First-principles data

Q: What does DFT-LDA give for PtCa4 (space group #221)?
A: The density of states within about 0.2 eV of the Fermi level is 0.667 states/eV per atom.

Q: What does HSE give for MoSi2-type PdTi2 (space group #139)?
A: The density of states within about 0.2 eV of the Fermi level is 0.423 states/eV per atom and the mean Fermi velocity is 6.115 10⁵ m/s.

Q: What does AM05+SOC give for CdLaHg4 (space group #123)?
A: The density of states within about 0.2 eV of the Fermi level is 0.603 states/eV per atom.

Q: What does DFT-LDA give for Al3CuPt4 (space group #123)?
A: The density of states within about 0.2 eV of the Fermi level is 0.266 states/eV per atom.

Task: estimate the GGA-PBEsol result for Mn2As (dimanganese arsenide) (space group #129) (uniaxial [100] strain of +1%).
Answer: density of states within about 0.2 eV of the Fermi level 0.608 states/eV per atom, spin polarisation near the Fermi level -28.07 %, largest spin moment on one atom 2.885 μB, energy relative to the unstrained cell 0.208 meV/atom and uniaxial stress, positive in tension 0.562 GPa
Experimentally, unstrained Mn2As (Cu2Sb (C38) type, P4/nmm) has an ordered moment of 3.5 μB (for Mn, 298 K, B site, neutron diffraction).

Q: What does HSE give for InGeGaTe3 (space group #107) (+2% biaxial strain parallel to (100)) (remark: doubtful: the average over energy may be far from the value at the Fermi level itself, and can even change the other way)?
A: The density of states within about 0.2 eV of the Fermi level is 0.318 states/eV per atom.

Task: estimate the r2SCAN+rVV10 result for TiHfCN (space group #160) (under 7.5 GPa pressure).
Answer: density of states within about 0.2 eV of the Fermi level 0.281 states/eV per atom and mean Fermi velocity 7.081 10⁵ m/s

Q: What does r2SCAN+D3(BJ) give for PtSeTe (space group #164) (-2.25% [1-100] uniaxial strain, lateral dimensions fixed)?
A: The density of states within about 0.2 eV of the Fermi level is 0.356 states/eV per atom, the energy relative to the unstrained cell is 6.414 meV/atom and the uniaxial stress, positive in tension is -4.154 GPa.

Task: estimate the WC result for Zn2AuTa (space group #225).
Answer: density of states within about 0.2 eV of the Fermi level 0.665 states/eV per atom and mean Fermi velocity 3.172 10⁵ m/s

Q: What does HSE give for Ga3NAs2 (space group #156) (+2.4% biaxial strain parallel to (10-10))?
A: The density of states within about 0.2 eV of the Fermi level is 0.061 states/eV per atom, the energy relative to the unstrained cell is 10.50 meV/atom and the mean in-plane stress, positive in tension is 3.646 GPa.

Task: estimate the HSE result for GaLi3 (space group #225).
Answer: density of states within about 0.2 eV of the Fermi level 0.340 states/eV per atom and mean Fermi velocity 9.533 10⁵ m/s

Q: What does BEEF-vdW give for AuMoTi2 (space group #40) (remark: doubtful: the average over energy may be far from the value at the Fermi level itself, and can even change the other way)?
A: The density of states within about 0.2 eV of the Fermi level is 0.843 states/eV per atom.